Calculated properties

## surface step BHOC(CH3)(CHC(CH3)(O))* → BOC(CH3)(CHC(CH3)(O))* + H* on the Ru(10-15) surface
RPBE//rev-vdW-DF2 results
remark: not checked against measurements
ΔE_rxn (species adsorbed separately): -0.59 eV